Computed values

## zinc-blende cadmium sulfide, (110) facet, 12.6 Å film
vdW-DF-cx results
IP: 6.05 eV
expt.: CdS (phase not stated): ionisation energy = 6.7 eV (single crystal, (110) face, 1x1 surface)

## ordered Sn$_{0.25}$Si$_{0.25}$Ge$_{0.5}$ in R3m, #160
PBE results
volume: 25.8 Å^3/atom

## YSc$_{4}$N$_{5}$ in Immm, #71, (010) facet, 6.9 Å film
revTPSS results
remark: doubtful: it includes the strain energy of another functional's geometry
specific surface energy: 1.27 J/m²

## TaNb3V2C6 in C2/m, (100) surface, 13.8 Å film
r2SCAN results
mean density of states in a window of roughly ±0.2 eV centred on E$_{F}$: 0.426 states/eV per atom

## Sn$_{2}$Sb$_{2}$Te$_{5}$ in Cm, #8, (010) facet, 12.4 Å film
HSEsol results
E$_{vac}$ − E$_{CBM}$: 4.03 eV

## Hf4CN3 in R-3m, (11-20) surface, 8.0 Å film
PBEsol results
WF: 3.41 eV

## KMo2AgC2 in P-6m2
PBEsol results
mean density of states in a window of roughly ±0.4 eV centred on E$_{F}$: 0.688 states/eV per atom

## rock-salt silver chloride in Fm$\bar{3}$m, #225
r²SCAN+rVV10 results
calculated bandgap energy: 1.37 eV
expt.: band gap = 3.2 eV (rock-salt, 300 K, indirect)

## C1b NiMnSb, (110) facet, 10.3 Å film
LDA results
mean density of states in a window of roughly ±0.2 eV centred on E$_{F}$: 0.354 states/eV per atom
spin polarisation near the Fermi level: 66.10 %
maximum site-projected spin moment: 4.140 μ_B

## ordered W$_{0.5}$Mo$_{0.5}$ in Cmmm, #65, (010) facet, 11.1 Å film
LDA results
WF: 4.60 eV

## ordered In$_{0.6}$Al$_{0.4}$P in R3m, #160, (11$\bar{2}$0) facet, 8.2 Å film
PBE results
nearest-neighbor distance averaged over all atoms: 2.435 Å
vertical distance between the film's topmost and bottommost nuclei: 6.908 Å
shortest interatomic distance: 2.342 Å

## HfZrSn2S4Se4 in C2/m
PET-OMat-S+D3(BJ) (machine-learned potential) results
ΔE$_{f}$: -0.91 eV atom⁻¹